Computed values

[DFT-r2SCAN] tungsten digermanide (#62), (102) facet: electron work function = 4.50 eV
[DFT-r2SCAN] Hf3WN6 (#54): magnetization M = 0.00 μB per atom
[DFT-r2SCAN] PaN2 (#225), (331) facet: surface formation energy = 0.03 J/m2
[r2SCAN+U] Sc2GaTiO6 (P-31c): calculated direct gap Eg^dir = 3.39 eV